{"formula": "La₂Mg₄NiPt", "sg": "Amm2, no. 38", "xc": "r2SCAN meta-GGA", "imaginary part of the interband dielectric function at 3 eV": 9.9, "imaginary part of the interband dielectric function at 5 eV": 4.8}
{"formula": "PtAuSn₄", "sg": "P4/mmm, no. 123", "xc": "r2SCAN meta-GGA", "imaginary part of the interband dielectric function at 0.5 eV": 76, "imaginary part of the interband dielectric function at 0.75 eV": 37, "imaginary part of the interband dielectric function at 1 eV": 32, "imaginary part of the interband dielectric function at 1.25 eV": 33, "imaginary part of the interband dielectric function at 1.5 eV": 31, "imaginary part of the interband dielectric function at 2 eV": 22}
{"formula": "LaSn₂Sb₂", "sg": "Cmcm, no. 63", "xc": "r2SCAN+rVV10", "imaginary part of the interband dielectric function at 0.5 eV": 90, "imaginary part of the interband dielectric function at 0.75 eV": 49, "imaginary part of the interband dielectric function at 1 eV": 33, "imaginary part of the interband dielectric function at 1.25 eV": 34, "imaginary part of the interband dielectric function at 1.5 eV": 32, "imaginary part of the interband dielectric function at 2 eV": 25}
{"formula": "ordered Ba₀.₇₅Ca₀.₂₅Zn", "sg": "P4/mmm, no. 123", "xc": "r2SCAN meta-GGA", "imaginary part of the interband dielectric function at 0.5 eV": 66, "imaginary part of the interband dielectric function at 0.75 eV": 40, "imaginary part of the interband dielectric function at 1 eV": 25, "imaginary part of the interband dielectric function at 1.25 eV": 16, "imaginary part of the interband dielectric function at 1.5 eV": 11, "imaginary part of the interband dielectric function at 2 eV": 11}
{"formula": "LaAlSn", "sg": "I4₁md, no. 109", "xc": "r2SCAN meta-GGA", "imaginary part of the interband dielectric function at 0.5 eV": 81, "imaginary part of the interband dielectric function at 0.75 eV": 45, "imaginary part of the interband dielectric function at 1 eV": 31, "imaginary part of the interband dielectric function at 1.25 eV": 26, "imaginary part of the interband dielectric function at 1.5 eV": 23, "imaginary part of the interband dielectric function at 2 eV": 13}
{"formula": "Ba3Nb4O12", "sg": "Im-3m", "xc": "r2SCAN meta-GGA", "imaginary part of the interband dielectric function at 3 eV": 0.02, "imaginary part of the interband dielectric function at 5 eV": 4.9}
{"formula": "La₂MgIr₃P₄", "sg": "P4̄m2, no. 115", "xc": "r2SCAN meta-GGA", "imaginary part of the interband dielectric function at 0.5 eV": 40, "imaginary part of the interband dielectric function at 0.75 eV": 24, "imaginary part of the interband dielectric function at 1 eV": 22, "imaginary part of the interband dielectric function at 1.25 eV": 20, "imaginary part of the interband dielectric function at 1.5 eV": 13, "imaginary part of the interband dielectric function at 2 eV": 9.3}
{"formula": "Pd₃Se₂", "sg": "R32, no. 155", "xc": "r2SCAN meta-GGA", "imaginary part of the interband dielectric function at 3 eV": 6.4, "imaginary part of the interband dielectric function at 5 eV": 4.7}